Calculated properties

compound  case  method  remark  XPS chemical shift ΔE_b of the In 3d level relative to its mean in the defect-free film [eV]
amorphous InGaZnO4 quenched at 3 K/ps  In atom (neighbours O at 2.13, 2.15, 2.17, 2.25 and 2.38 Å; H at 1.92 Å; nearest metal Ga at 3.14 Å; 1.92 Å from the defect) at an O vacancy holding two H (charge +2; as one H on metal and a hydroxyl; the missing O was bonded to 3 In and 1 Zn; nearest metals In at 2.1 Å, In at 2.1 Å, In at 2.6 Å, Zn at 2.7 Å and Ga at 3.2 Å)  HSE06 ΔSCF on r2SCAN geometries  not checked against measurements; a learned potential made the glass; without the cell's charged background, about 0.2 eV higher per unit of positive charge  0.15